Q: What does r2SCAN+rVV10 give for the reaction Cu* + 2 Cl* + 2 pyridine(g) → Cu vacancy + CuCl2(py)2(g) (py = pyridine) at a top Cu atom (originally bonded to 4 Cl) on CuCl2 (001) (simulation cell with a 1.67 nm² cross-section parallel to the surface) (remark: not checked against measurements; a lower magnetic state may exist)?
A: The overall reaction energy per atom removed is 1.18 eV.

Q: What does r2SCAN+rVV10 give for the reaction Si-Si + HF → Si-F + H-Si of one molecule with one Si-Si bond in non-crystalline SiOₓ of composition x = 1.5 (Si44O66 cell) (at a 2.32 Å bond chosen as representative, where the Si under attack is bound to 3 O and 1 Si and the departing Si to 2 O and 2 Si, the latter's back bonds at 97°, 109° and 130° to the bond) (remark: this method missed its lab check on reaction energies; the glass is a bond-switching model)?
A: The reaction energy (from the free gas and the empty glass, negative if favourable) is -0.64 eV.

Task: estimate the LAK on r2SCAN geometries result for an O atom (bonded to 1 In, 1 Ga and 2 Zn; 2.80 Å from the defect) at an O vacancy (charge +2; the missing O was bonded to 1 In, 1 Ga and 1 Zn; nearest metals In at 2.2 Å, Zn at 2.3 Å, Ga at 2.8 Å, Zn at 3.1 Å and Zn at 3.4 Å) in amorphous InGaZnO_x (In/Ga/Zn molar ratio 1/1/4) (remark: such values missed their lab check; a learned potential made the glass).
Answer: quadrupole coupling C_Q of ¹⁷O 2.24 MHz

Q: What does r2SCAN ΔSCF on r2SCAN+rVV10 geometries give for a C atom (bonded to 3 H and N; C-N 1.45 Å; one of 2 alike) of intact adsorbed Ta(NMe2)5 on (2×2) phase of fcc-site O on Ir(111) at 1/4 ML coverage (0.98 nm⁻² coverage) (remark: its lab check passed, but had no case like this; at best metastable, as a reacted form is lower)?
A: The core-level C 1s binding energy (from the Fermi level, calibrated to one measured line) is 284.77 eV.